First-principles data

When CaNi2P2 (P4/nmm) is calculated with r²SCAN (remark: metallic, and in good metals electrons carry most of the heat), the ratio of bulk to shear moduli (K/G) is 2.24, the compressional wave velocity is 6.27 km/s, the transverse sound velocity is 3.32 km/s, the mean acoustic wave velocity is 3.71 km/s, the characteristic Debye temperature Θ is 454 K and the amorphous limit of the lattice thermal conductivity is 1.2 W/m-K.